First-principles data

CoPdAg2In in P3m1 / HSE06 hybrid DFT / ΔEf -0.10 eV per atom